Calculated properties

The (11-20) surface of RuCoCu2Al6 (space group P3m1) (8.2 Å film) was studied in WC, where its DOS within ~0.2 eV of E_F equals 0.479 states/eV per atom.

The (10-11) surface of Pd4Ag (space group R-3m) (9.5 Å film) was studied in hybrid DFT (HSE06), where its DOS within ~0.2 eV of E_F equals 0.826 states/eV per atom.

Within DFT (r2SCAN), the (101) surface of Nb2Si (space group I4/mcm) (5.9 Å film) is found to have a DOS within ~0.2 eV of E_F of 0.811 states/eV per atom.

Within DFT-PBEsol, the (112̄0) surface plane of PdGaO₂ (space group R3̄m) (4.4 Å film) is found to have a DOS within ~0.2 eV of E_F of 0.378 states/eV per atom.

Within DFT (r2SCAN), the (101̄0) surface plane of Mg₅Y (space group R32) (9.6 Å film) is found to have a DOS within ~0.2 eV of E_F of 0.731 states/eV per atom.

Within DFT (r2SCAN), the (100) surface plane of ZrAu₂ (space group I4/mmm) (5.3 Å film) (remark: doubtful) is found to have a DOS within ~0.2 eV of E_F of 0.617 states/eV per atom.

Within DFT (r2SCAN), Mn₂CoAl₂B₂ (space group Cmmm) is found to have a DOS within ~0.2 eV of E_F of 0.281 states/eV per atom, a degree of spin polarisation around E_F of 57.69 % and a maximum local spin moment of 0.668 μB.

A (100) film of HfRhPtIn (about 8 Å thick, with Pb for the outermost In) was studied in DFT-PBEsol, where its DOS within ~0.2 eV of E_F equals 0.715 states/eV per atom.

Within vdW-DF3-opt2, Hf4Rh3Zn (space group I4/mmm) is found to have a DOS within ~0.2 eV of E_F of 0.663 states/eV per atom.

SrRhCoSi₂ (space group I4̄m2) was studied in DFT (LDA), where its DOS within ~0.2 eV of E_F equals 0.392 states/eV per atom.

URh₂Ge₂ (space group P4/nmm) was studied in rev-vdW-DF2 (remark: not the ground state), where its DOS within ~0.2 eV of E_F equals 1.806 states/eV per atom, its degree of spin polarisation around E_F equals 62.14 % and its maximum local spin moment equals 1.909 μB.

Within DFT (LDA), the (112̄0) surface plane of AuInSn₂ (space group R3m) (4.3 Å film) (remark: doubtful) is found to have a DOS within ~0.2 eV of E_F of 0.469 states/eV per atom.